Calculated properties

r2SCAN+rVV10 gives Fr2Co3S4 [Ibam] a Co–S nearest-neighbor distance of 2.29 Å and a Fr–S nearest-neighbor distance of 3.58 Å. r2SCAN+rVV10 predicts that La6Se5 [C2/m] has a La–Se nearest-neighbor distance of 2.99 Å. r²SCAN gives AuAsO4 [I-4] an As–O nearest-neighbor distance of 1.70 Å and an Au–O nearest-neighbor distance of 1.99 Å. r2SCAN+U gives Rb3CaMn2F9 [P-3m1] a Mn–F nearest-neighbor distance of 2.11 Å, a Ca–F nearest-neighbor distance of 2.22 Å and a Rb–F nearest-neighbor distance of 3.02 Å. r²SCAN predicts that Mg3NiPt12 [P4/mmm] has a Ni–Pt nearest-neighbor distance of 2.72 Å, a nearest-neighbour Pt–Pt distance of 2.72 Å and a Mg–Pt nearest-neighbor distance of 2.76 Å. r²SCAN predicts that Ho3Cu4Sn4 [C2/m] has a nearest-neighbour Cu–Cu distance of 2.60 Å, a Cu–Sn nearest-neighbor distance of 2.60 Å, a Ho–Sn nearest-neighbor distance of 3.02 Å and a Ho–Cu nearest-neighbor distance of 3.06 Å. r2SCAN+U predicts that Zn4Mn5Te3O18 [C2/c] has a Te–O nearest-neighbor distance of 1.90 Å, a Zn–O nearest-neighbor distance of 1.90 Å and a Mn–O nearest-neighbor distance of 2.03 Å. r²SCAN predicts that Ca2La2Rh3 [R-3m] has a La–Rh nearest-neighbor distance of 2.93 Å and a Ca–Rh nearest-neighbor distance of 3.10 Å. r²SCAN gives Hf4Fe7Ge6 [Im-3m] a Fe–Ge nearest-neighbor distance of 2.48 Å and a Hf–Fe nearest-neighbor distance of 2.80 Å. r²SCAN predicts that Ag4In2Ga [P3m1] has an Ag–Ga nearest-neighbor distance of 2.74 Å, a nearest-neighbour Ag–Ag distance of 2.88 Å and an Ag–In nearest-neighbor distance of 2.97 Å. r²SCAN gives CaRh2PdB [P4/mmm] a Rh–B nearest-neighbor distance of 2.09 Å, a Pd–B nearest-neighbor distance of 2.12 Å and a Ca–Pd nearest-neighbor distance of 2.95 Å. r²SCAN gives BaMnPdAs2 [I-4m2] a Mn–As nearest-neighbor distance of 2.53 Å, a Pd–As nearest-neighbor distance of 2.53 Å and a Ba–As nearest-neighbor distance of 3.48 Å.